DFT results

DFT (r2SCAN) predicts that trigonal Sn₅Ge₇ (#156) has a cell length a of 4.266 angstrom and a unit cell dimension c of 21.22 angstrom.

DFT-PBEsol predicts that a slab model of the (112̄0) surface of Ba₆Pd₂Zn (about 8 Å thick (on the ordered crystal's own axes)) has a cell length a of 7.467 angstrom, a b-axis length of 13.61 angstrom, a mean NN distance of 3.009 angstrom and a vertical distance between the top and bottom atoms of 6.293 angstrom.

DFT (r2SCAN) gives Cd at the In position in rhombohedral SrInB₂O₆ (#148) (1 in 4) a cell length a of 5.014 angstrom, a unit cell dimension c of 17.32 angstrom, a mean distance between the dopant and its 6 nearest neighbours of 2.198 angstrom and a relative variation of the volume per atom of 0.532 %.

DFT (r2SCAN) predicts that Pb at the Sn position in orthorhombic Sr₅Pd₂Sn (#69) (1 in 4) has a cell length a of 11.79 angstrom, a b-axis length of 11.79 angstrom, a unit cell dimension c of 15.43 angstrom, a mean distance between the dopant and its 10 nearest neighbours of 3.626 angstrom and a relative variation of the volume per atom of 0.285 %.

DFT (r2SCAN) gives hexagonal palladium silicide (Pd₂Si) (#189) a cell length a of 6.495 angstrom and a unit cell dimension c of 3.474 angstrom. Experiment gives it a = 6.48, c = 3.42 Å (C22).

DFT (r2SCAN) predicts that tetragonal Mn₂Au₉Ag (#123) (remark: not the ground state) has a cell length a of 4.096 angstrom and a unit cell dimension c of 12.32 angstrom.

DFT (r2SCAN) gives orthorhombic ZrIrAs (#44) a cell length a of 4.143 angstrom, a b-axis length of 6.955 angstrom and a unit cell dimension c of 7.250 angstrom.

DFT (r2SCAN) predicts that monoclinic Sr₃Sn₁₂PSe₁₄ (#5) has a cell length a of 7.401 angstrom, a b-axis length of 21.68 angstrom and a unit cell dimension c of 10.44 angstrom.

DFT (r2SCAN) gives Au substituting for Ru in Sc4RuZnGa2 (R-3m) (1 in 4) a cell length a of 4.682 angstrom, a unit cell dimension c of 22.91 angstrom, a mean distance between the dopant and its 8 nearest neighbours of 2.892 angstrom and a relative variation of the volume per atom of 1.427 %.

DFT-PBEsol gives tetragonal MnPt₄Ni₅ (#83) a cell length a of 5.908 angstrom and a unit cell dimension c of 3.603 angstrom.

r2SCAN+D3(BJ) predicts that Bi4Sb2Se4Te5 (P1) has a cell length a of 4.247 angstrom, a b-axis length of 10.53 angstrom and a unit cell dimension c of 11.23 angstrom.

DFT (r2SCAN) gives Co at the Mn position (site 1 of 2) in rhombohedral Mn₄CrSe₈ (#166) (1 in 8) a cell length a of 7.240 angstrom, a unit cell dimension c of 18.08 angstrom, a mean distance between the dopant and its 6 nearest neighbours of 2.568 angstrom and a relative variation of the volume per atom of -1.974 %.

DFT (r2SCAN) predicts that Si at the Ge position (site 2 of 3) in monoclinic LaYRh₂Ge₄ (#12) (1 in 16) (remark: doubtful: a label or description may not fit the structure that was computed) has a cell length a of 16.66 angstrom.

hybrid DFT (HSE06) gives rhombohedral MgZn₄S₃Te₂ (#160) a cell length a of 4.061 angstrom, a unit cell dimension c of 50.62 angstrom, a D_calc of 4.390 g/cm3, a mean NN distance of 2.440 angstrom and a minimum distance between any two atoms of 2.334 angstrom.

DFT (r2SCAN) gives Cd at the Ga position (5-fold site) in tetragonal CaNiGa₆ (#123) (1 in 24) a cell length a of 4.190 angstrom, a unit cell dimension c of 8.144 angstrom, a mean distance between the dopant and its 5 nearest neighbours of 2.634 angstrom and a relative variation of the volume per atom of 1.287 %.

DFT (r2SCAN) predicts that tetragonal HfTiGe (#139) has a cell length a of 3.781 angstrom and a unit cell dimension c of 14.79 angstrom.